According to HSE06-D3(BJ)//r²SCAN+rVV10, p-toluidine adsorbed on methylated amorphous SiO₂ with 2.8 Si-CH₃/nm² and 1.4 OH/nm² (model of SiOCH) (1.45 nm² cell) (remark: not checked against measurements; one patch of a glass that a learned potential made; the slab may have a lower form) has a non-dissociative adsorption energy (negative if bound) of -1.15 eV.
At the rev-vdW-DF2//r²SCAN+rVV10 level, MoO2Br2 adsorbed on a full inhibitor layer of aniline (bound by aniline → C6H6N* + ½ H2; 2.6 per nm²), less one molecule per cell, on clean Mo(110) (1.54 nm² cell) (remark: not checked against measurements; its electronic state is in doubt) shows a non-dissociative adsorption energy (negative if bound) of -5.11 eV.
According to rev-vdW-DF2//r²SCAN+rVV10, acetylacetone (enol) adsorbed on bare Cu(111) (0.88 nm² cell) (remark: this method missed its lab check on desorption) has a non-dissociative adsorption energy (negative if bound) of -0.54 eV.
At the r²SCAN+rVV10 level, HfCl4 adsorbed on a full inhibitor layer of aniline (bound by aniline → C6H6N* + ½ H2; 2.0 per nm²) on clean Co(0001) (1.47 nm² cell) (remark: not checked against measurements; the inhibitors move aside, over an unknown barrier) shows a non-dissociative adsorption energy (negative if bound) of -2.12 eV.